Computed values

transition-state theory on ωB97M-V//r2SCAN+rVV10 predicts that the reaction Ru(tmm)(CO)3 → Ru(tmm)(CO)2* + CO (Ru(tmm)(CO)3 = tricarbonyl(trimethylenemethane)ruthenium) at a full inhibitor layer of (dimethylamino)trimethylsilane (bound by SiMe3(NMe2) + H* → SiC3H9* + C2H7N; 2.8 per nm²), less one molecule per cell, on amorphous SiO2 with 4.1 OH per nm² (1.45 nm² cell, gas at 10 Pa) (remark: not checked against measurements; one patch of a glass that a learned potential made; the slab has a lower form; with estimated vibrations) has an Ea(from adsorbed state, 250 °C) in the Arrhenius rate law of 1.71 eV, a lg(k/s⁻¹) for the reaction starting from the adsorbed state, 250 °C of -4.6, a log10(k_−1/s⁻¹) for the reverse step at 250 °C of 7.3, an Ea for desorption of the gaseous product (Arrhenius, 250 °C) of 0.24 eV, a log10 k_des (k_des in s⁻¹) for the gaseous product at 250 °C of 12.8 and a log10 of the reaction probability per impingement at T = 250 °C of -16.3.